DFT results

HSE06, on the structure from r²SCAN+rVV10, of the electrons alone, at long wavelengths gives Ga2Se5 in I4/m a birefringence in HSE06 of 0.607 and a refractive index in HSE06 of 3.067.

HSE06, on the structure from r²SCAN, of the electrons alone, at long wavelengths predicts that Ba4SrHf5O15 in R-3m has a birefringence in HSE06 of 0.005 and a refractive index in HSE06 of 2.015.